Simulation summary

## clean (0001) surface of cobalt, surface Co atom (bonded to 9 Co, and to O of the adsorbate; level with the adsorbate-free surface's top heavy atom; one of 3 alike) beside reacted SOCl2 (split into S (on Co), O (on Co) and 2 × Cl (on Co)), surface coverage 1.19 nm⁻²
PBEsol ΔSCF on r²SCAN+rVV10 geometries results
remark: other products may be lower; about the mean of a spin-split line
XPS chemical shift of Co 2p3/2 from the substrate component: 0.00 eV